Computed values

When Mn₇CuO₈ (P4/mmm, No. 123) is calculated with HISS (remark: not the ground state), the volume is 10.8 Å³/atom.
We ran DFT (r2SCAN) on Ta₂Ir₅Mn (Amm2, No. 38) and found that its density of states within about 0.2 eV of the Fermi level is 0.404 states/eV per atom, its spin polarisation near the Fermi level is 11.13 % and its largest spin moment on one atom is 3.502 μB.
When Cu₂In₂Te₃S (C2, No. 5) (+0.8% uniaxial strain along [001]) is calculated with PET-OMat-S (machine-learned potential), the volume is 28.6 Å³/atom.
We ran hybrid DFT (HSE06) on Ru₂CuAl₄ (I4/mmm, No. 139) and found that its calculated band gap is 0.00 eV.